[ωB97M-V/SMD//B3LYP-D4] aqueous hydrolysis of the Si-O bond of SiF₂-O in the ring SiF₂O(SiH₂O) (a cluster model of strained SiO₂), assisted by H₃PO₄, 3 further explicit waters, etchant at 1 mol/L, associative path (remark: this method missed its lab check; rough, as its top isn't a saddle): free energy of activation ΔG_act (25 °C, max. rise from reactants or any prior minimum) = 29.7 kJ mol⁻¹, log10(k_Eyring/s⁻¹) per bond at 25 °C with 1 mol/L etchant = 7.6
[r2SCAN meta-GGA] amorphous In-Ga-Zn oxide (In:Ga:Zn = 5:1:6), In atom (neighbours O at 1.99, 2.03, 2.07 and 2.16 Å; nearest metal Zn at 3.16 Å; 2.38 Å from the defect) at an O vacancy (charge +2; the missing O was bonded to 3 In and 1 Ga; nearest metals In at 2.4 Å, In at 2.5 Å, Ga at 2.6 Å, In at 2.8 Å and Zn at 3.4 Å) (remark: not checked against measurements; a learned potential made the glass; without the cell's charged background, about 0.2 eV higher per unit of positive charge; with the core hole its sign may differ): initial-state In 1s binding energy relative to the average for indium in the defect-free film = 0.09 eV, initial-state ΔBE(In 1s) vs. the same atom without the defect = 0.60 eV
[r2SCAN meta-GGA] H_i near the interface between amorphous SiO₂ and β-Ga₂O₃(2̄01), 5.2 Å into the β-Ga2O3 from interface 2, bonded to 1 O at charge +1, bonded to 2 Ga at charge -1 (remark: one site in one model; the same calculation in HSE06 missed its lab check): E(+1/-1) − E_V(β-Ga₂O₃) = 2.98 eV
[PBEsol ΔSCF on HSE06 geometries] SiO₂-capped Si₀.₇₅Ge₀.₂₅(001) pseudomorphically strained to silicon, Si atom (bonded to 3 O at 1.63 to 1.66 Å and 1 Si at 2.56 Å; 1.4 Å from the defect's centre; 3.2 Å into the amorphous SiO2 from the interface) at an O vacancy (charge 0; 2.2 Å into the amorphous SiO2 from the interface) in a stack (remark: atoms' shifts narrowly missed their lab check; one small model of the interface; the alloy is an ordered stand-in; the frozen core made Si's shifts 12% too large in test molecules; includes this model's interface dipole): Si 2p core-level shift (CLS) from the mean binding energy inside the Si₀.₇₅Ge₀.₂₅ in the absence of the defect = 3.40 eV, Si 2p binding energy shift due to initial-state effects, relative to the line averaged over the Si₀.₇₅Ge₀.₂₅ interior before the defect is introduced = 1.82 eV, Si 2p final-state shift vs. the average peak position in the interior of the pristine Si₀.₇₅Ge₀.₂₅ = 1.58 eV
[TASK] V_Ga near the interface of SiO₂ with the (11̄00) face of GaN, 6.3 Å into the GaN from interface 1, at a site bonded to 4 N (remark: one site in one model; the defect moves or rebonds away from this site; a broken-symmetry spin state; the same calculation in HSE06 missed its lab check): effective electron correlation energy, U_eff, of the defect in charge state +2 = -1.34 eV, effective electron correlation energy, U_eff, of the defect in charge state +1 = 0.58 eV
[r²SCAN ΔSCF on r²SCAN+rVV10 geometries] hydroxylated MgO(111), with 13.1 bridging OH per nm², Zr atom (bonded to 4 Cl, and to 3 O of the surface) of intact adsorbed ZrCl4, coverage 1.09 per nm² (remark: not checked against measurements; less sure for a transition metal in a compound): Zr 3d5/2 core-level shift with respect to Zr bound to 4 Cl atoms in gaseous ZrCl₄ = -4.34 eV, initial-state term of ΔE_B(Zr 3d5/2) relative to Zr attached to 4 Cl in ZrCl₄ gas = -3.26 eV, screening term in ΔE_B(Zr 3d5/2) relative to Zr bound to 4 Cl in ZrCl₄(g) = -1.08 eV
[rev-vdW-DF2] tetrakis(dimethylamino)hafnium (TDMAH) on clean ruthenium (101̄0), coverage 1.09 per nm², intact (remark: the same calculation in r2SCAN+rVV10 missed its lab check): electronic adsorption energy ΔE_ads, exothermic negative = -4.13 eV
[r²SCAN+rVV10] fluorine-terminated anatase TiO₂(101) (5.2 terminal F/nm², 5.2 bridging F/nm²), Si atom (in H2ISi; bonded to 2 H and I, and to F of the surface) of reacted SiH2I2 (split into FH2ISi (with F from the slab, with no bond to the surface) and I (on Ti)), coverage 0.86 per nm² (remark: other products may be lower): internuclear distance of the silicon-hydrogen bond = 1.47 Å, internuclear distance of the silicon-iodine bond = 2.43 Å, adsorbate–substrate bond distance d(Si–F) = 1.59 Å, height relative to the topmost heavy atom of the surface before adsorption = 2.3 Å
[HSE06 hybrid DFT] Si vacancy near the Si₄O₅N₂/Si(001) interface, 7.7 Å into the Si from interface 1, at a site bonded to 4 Si (remark: one site in one model; a broken-symmetry spin state): total spin magnetisation in charge state 0 = 0.00 μ_B, shortest Si-Si distance across the vacancy in charge state 0 = 2.77 Å, highest Hirshfeld atomic spin density, on Si, q = 0 = -0.45 μ_B
[TASK] As dangling bond backed by one each of As, Ga and In, with an Cl atom added, near the interface of Al₂O₃ on As-terminated In₀.₅Ga₀.₅As(001), 1.3 Å into the In0.5Ga0.5As from interface 2, the lower As-terminated (001) face of In0.5Ga0.5As against Al2O3 (remark: one site in one model; a lower structure may be missing; the passivant doesn't stay bonded at the defect; the defect moves or rebonds away from this site; the same calculation in HSE06 missed its lab check): E_t − E_v (-1/-2), In₀.₅Ga₀.₅As = 0.33 eV
[r2SCAN meta-GGA] Cl at the coincidence interface of Ir(111) with N-terminated WC-type TaN(0001), one solute atom per 1.02 nm², matched at 16:13 surface cells, rotated by 13.9°, TaN strained by 2.7% and 2.7% (remark: not checked against measurements; an idealized interface, with no sites tried inside the TaN; the fracture surfaces are metastable; the host has moments that may be an artifact): solute segregation energy to the free Ir fracture surface relative to a substitutional site in bulk Ir (negative if bound) = -6.61 eV
[HSE06 hybrid DFT] monoclinic HfO2 (space group P21/c), C on O's site next to W on Hf's site, charge -1, spin 1/2, on the O site with 4 Hf at a mean 2.20 Å, about C1 symmetry, nucleus: Hf with 6 O at 2.04 to 2.27 Å and 1 C at 2.26 Å, 3.24 Å from the atom with the most spin: Voronoi atomic spin population ρ = -0.008 electrons, p-orbital spin population in the atom's PAW sphere = -0.001 electrons, integrated d spin density inside the atomic PAW sphere = -0.006 electrons
[ωB97M-V//ωB97X-D3(BJ)] gas-phase protolysis Hf(N(CH3)2)3Cp + HI → Hf(N(CH3)2)2CpI + HN(CH3)2 (remark: this method missed its lab check on transition metals' reaction enthalpies): Δ_rH(298 K) = -107.7 kJ mol⁻¹, reaction free energy ΔG at 100 °C and 1 bar = -113.9 kJ mol⁻¹, reaction free energy ΔG at 200 °C and 1 bar = -115.7 kJ mol⁻¹, reaction free energy ΔG at 300 °C and 1 bar = -117.3 kJ mol⁻¹, reaction free energy ΔG at 400 °C and 1 bar = -118.8 kJ mol⁻¹
[r²SCAN+rVV10] polar o-phase (Pca21) Hf₀.₅Zr₀.₅O₂ (001) film with 6 layers of metal ions and vacuum on both sides, polar axis c, Hf and Zr in alternate planes, 1×2 cell, with 2 × (OH⁻ added on the positive face and H⁺ added on the negative face), doped with 1 Sr for Hf and 1 O vacancy per 53 Å² cell, dopants in the middle layers (remark: not checked against measurements; the doped film is only metastable): average change in bond vectors upon doping, cation layer 1 counted from the polarization-positive face = 0.48 Å, average change in bond vectors upon doping, cation layer 2 counted from the polarization-positive face = 0.42 Å, average change in bond vectors upon doping, cation layer 3 counted from the polarization-positive face = 0.32 Å, average change in bond vectors upon doping, cation layer 4 counted from the polarization-positive face = 0.14 Å, average change in bond vectors upon doping, cation layer 5 counted from the polarization-positive face = 0.08 Å, average change in bond vectors upon doping, cation layer 6 counted from the polarization-positive face = 0.04 Å
[r²SCAN+rVV10//rev-vdW-DF2] the reaction Hf(NH3)Br2* → Hf(NH3)Br* + Br* on Hf/N-terminated HfN(100) (remark: this method puts whole depositions too far uphill): reaction energy with each species adsorbed separately = 0.55 eV
[r2SCAN meta-GGA] heavily doped GaSb (F-43m) with 3.12% substitution of Ga by Mg ([Mg] = 5.5×10²⁰ cm⁻³), periodic array of neutral dopants, at the undoped r2SCAN+rVV10 lattice (remark: not checked against measurements): calculated energy gap change attributable purely to doping-induced lattice strain = -0.033 eV
[r2SCAN meta-GGA] amorphous In-Ga-Zn oxide (In:Ga:Zn = 2:3:1), O atom (bonded to 1 In, 1 Ga and 2 Zn; to 1 In, 1 Ga and 1 Zn without the defect; 3.96 Å from the defect) at interstitial H (charge +1; as a hydroxyl; nearest metals Ga at 2.3 Å, In at 2.6 Å, In at 2.7 Å, In at 2.9 Å and In at 2.9 Å) (remark: such values missed their lab check; a learned potential made the glass): electric quadrupole coupling constant C_Q of the O-17 nucleus = -2.37 MHz, quadrupolar asymmetry parameter η_Q = 0.89
[rev-vdW-DF2] reaction 2 HgI₂(s) = Hg₂I₄(g), layered structure, space group P42/nmc, 8 formula units per primitive cell (remark: this method missed its lab check on differences between like compounds; this functional's sublimation energies depend on the pseudopotentials): static sublimation energy without vibrational contributions = 152.6 kJ mol⁻¹, ΔH_sub(298 K) = 147.6 kJ mol⁻¹
[rev-vdW-DF2//r²SCAN+rVV10] a-Al₂O₃ with F at an areal density of 7.2 × 10¹⁴ cm⁻², etch step *AlF2 + *O + HF(g) + H2O(g) → *AlF2-F + *O-H + H2O(g), where F is shared with Al (HF splitting its H-F bond over AlF2 and O, with H2O as the proton's relay), at a site with one Al that starts bonded to F at 1.65, F at 1.72, O at 1.79 and O at 1.82 Å, 1.11 nm² cell (remark: not checked against measurements; one patch of a glass that a learned potential made; one site of one small amorphous model; the surface is metastable, as it has a lower form): coadsorption energy E_coads of both reactant molecules (negative = bound) = -2.10 eV
[rev-vdW-DF2] Ir(111) surface step CH₃CH(CH₃)OH(a) → CH₃CH(CH₂)OH(a) + H(a) (1.9 MeCp/nm² preadsorbed), 1.61 nm² cell (remark: this method missed its lab check on clean surfaces' barriers; any barrier to entering the layer is left out): energy of the activated complex relative to the reactant in the gas phase = 0.14 eV
[B3LYP-D4/C-PCM with 12 explicit outer waters] [TeO₂(H₃SiO₄)(OH)₃]2- in aqueous media, octahedral, singlet, ligand bound by 1 O, protonated at O ×3; ligand, in any protonation state: silicate: mean Te–O_ligand bond distance = 2.041 Å, average Te–O(oxo) bond length = 1.899 Å, mean Te–OH bond distance = 2.008 Å, number of hydrogen bonds donated to outer-sphere water molecules = 4, total number of HBs accepted from the outer solvating waters = 9
[HSE06 on r²SCAN geometries] amorphous Ga-Zn oxide (Ga:Zn = 2:1), Ga atom (bonded to 6 O; 3.63 Å from the defect) at an O vacancy (charge 0; the missing O was bonded to 2 Ga and 2 Zn; nearest metals Ga at 1.6 Å, Ga at 1.8 Å, Zn at 2.5 Å, Zn at 2.6 Å and Zn at 2.8 Å) (remark: such values missed their lab check; a learned potential made the glass): C_Q (e²qQ/h) of ⁷¹Ga = 14.9 MHz
[r²SCAN on HSE06 geometries] 3C-SiC (space group F4̄3m), defect pair of a B atom occupying a C lattice site and a C vacancy defect, 3C polytype, charge 0, spin 1/2, about Cs symmetry, nucleus: B with 4 Si at 1.92 to 1.97 Å, part of the defect, 4.62 Å from the atom with the most spin: C_Q(¹¹B) = 0.82 MHz, Voronoi atomic spin population ρ = 0.002 electrons
[DFT (PBEsol)] Nb3B4 (space group Immm) (remark: not checked against measurements): ballistic conductance per unit area across the (111) plane = 0.743 ×10¹⁵ S/m², ⟨G/A⟩ in the ballistic limit, averaged over all plane normals = 0.731 ×10¹⁵ S/m²
[r²SCAN on HSE06 geometries] HfSiO₄ (space group I4₁/amd), defect pair of a F atom occupying an O lattice site and a Hf vacancy defect, charge 0, spin 1/2, about C1 symmetry, nucleus: Hf with 8 O at 1.97 to 2.39 Å, 2.39 Å from the atom with the most spin (remark: this charge is never the stable one): Voronoi atomic spin population ρ = -0.008 electrons
[B3LYP-D4/C-PCM] third transition state in the aqueous cleavage of the Hf-O bond of Hf(OH)3-OTi(OH)3 (a cluster model of doped or mixed HfO2) by HF with H3O⁺, 3 further explicit waters, etchant at 1 mol/L, its parts already together, a path on which the metal first binds the new group; at this point: Hf-O breaks: Hf–O distance to the leaving group = 2.978 Å, absolute value of the imaginary frequency = 91 1/cm
[rev-vdW-DF2] α-cristobalite SiO2(101) with 4.9 single silanols per nm², band of the symmetric C-H stretch of CH3 bonded to Si (3 modes per cell) at the reacting site before the step O-SiMe3* + Sn(NMe2)4 → O-Sn(NMe2)3* + SiMe3(NMe2) (earlier: SiMe3(NMe2) binds at O-H and loses NMe2 as HNMe2), 1.6 nm² cell (remark: such values missed their lab check in r2SCAN+rVV10): intensity-weighted mean harmonic frequency = 2931 1/cm
[HSE06 on r²SCAN geometries] amorphous In-Ga-Zn oxide (In:Ga:Zn = 3:1:2), Zn atom (bonded to 4 O; 2.99 Å from the defect) at interstitial H (charge -1; as a hydroxyl; nearest metals Zn at 2.6 Å, In at 2.8 Å, Ga at 2.8 Å, In at 2.8 Å and Zn at 2.9 Å) (remark: such values missed their lab check; a learned potential made the glass; it may ionize in a larger cell; metals trap two of the electrons, and in HSE06 such forms are almost never as stable as charge +1): C_Q(⁶⁷Zn) = 34.5 MHz
[r²SCAN+rVV10] hydroxylated wurtzite ZnO(0001), with 5.6 bridging OH per nm², C atom (bonded to H and 2 C; one of 3 alike) of intact adsorbed pyridine, coverage 0.92 per nm² (remark: the slab has an unscreened polarization field; a bond of the surface opens): internuclear distance of the carbon-hydrogen bond = 1.08 Å, smallest bonded C–C distance = 1.38 Å, maximum C–C bond length = 1.39 Å, height relative to the topmost heavy atom of the surface before adsorption = 2.5 Å
[DD-PBE0 on HSE06 geometries] monoclinic ZrO₂ (space group P2₁/c), Mn atom occupying a Zr lattice site, charge -1, spin 2, about C1 symmetry, nucleus: O with 2 Zr at 2.00 to 2.08 Å and 1 Mn at 2.18 Å, 2.18 Å from the atom with the most spin: a_iso(¹⁷O) = -12.9 MHz, electron–nuclear dipolar coupling constant T for ¹⁷O (A∥ = A_iso + 2T) = -1.89 MHz, ¹⁷O quadrupole coupling constant = -1.15 MHz, Voronoi atomic spin population ρ = 0.060 electrons
[DFT (PBEsol)] HfO₂ (polar orthorhombic, Pca2_1) with La on 6.25% of cation sites and O-site vacancies of which 1.56% of O sites are compensating and 1.56% uncompensated, stress-free, one quasi-random Hf30La2O62 cell, uniform polarization reversal with oxygen crossing the cation planes, through Pbcm (remark: not checked against measurements; an electronic state is unsure): half the switched polarization along c = 70.3 μC/cm2
[HSE06 (relaxed in HSE06)] one incorporated water molecule, molecular or as an OH pair, in amorphous Ga-Zn-O with atomic ratio Ga:Zn = 1:2, at a site beside a void where it rests at charge 0 as two hydroxyls, with O bonded to Zn at 1.98 Å, Zn at 2.00 Å, Zn at 2.11 Å, and O bonded to Zn at 1.89 Å, Zn at 1.94 Å, Zn at 2.22 Å (remark: a learned potential made the glass; not checked against measurements, and a related check on crystals missed; one site in one model): dissociation energy ΔE_diss (intact molecule → two hydroxyls) = -0.72 eV